| Crystal | Space group | Theory | Mixing enthalpy with respect to I4/mmm Pd2CuIn and I4/mmm Pd2CuSn [meV per atom] |
|---|---|---|---|
| Pd4Cu2InSn | Cmmm | RPA@r²SCAN | -2.863 |